Mg on Si's site next to Si on C's site in 4H-SiC (space group P63mc) (4H polytype, charge +3, spin 1/2, on the quasi-cubic site of C and the quasi-cubic site of Si, about Cs symmetry, nucleus: Mg with 3 C at 2.15 to 2.52 Å and 3 Si at 2.37 to 2.39 Å, part of the defect, 2.37 Å from the atom with the most spin) was studied in DFT-HSE06, where its site spin magnetisation (Voronoi-cell integration) equals 0.136 electrons, its integrated s spin density inside the atomic PAW sphere equals 0.003 electrons, its PAW-sphere p spin population of the atom equals 0.029 electrons and its atomic d spin population ρd (PAW sphere) equals 0.010 electrons.
Within r2SCAN on HSE06 geometries, a N–Sc defect pair (N_{O}–Sc_{Hf}) in o-HfO2 (space group Pca2_1, #29) (charge +1, spin 1/2, on the O site with 3 Hf at a mean 2.10 Å, about C1 symmetry, nucleus: Hf with 7 O at 2.09 to 2.29 Å, 3.08 Å from the atom with the most spin) (remark: the electron may be partly the host's own) is found to have a site spin magnetisation (Voronoi-cell integration) of 0.009 electrons.